Calculated properties

formula	symmetry	case	theory	result
ordered Sr0.25Ca0.75Mg	P4/mmm	-	DFT (r2SCAN)	atomic volume 32.7 Å³ per atom
SrCd2Sn2	P21/m	on the lattice of SrZn2Sn2	hybrid DFT (HSE06)	electronic density of states near the Fermi level (within about 0.2 eV) 0.134 states/eV per atom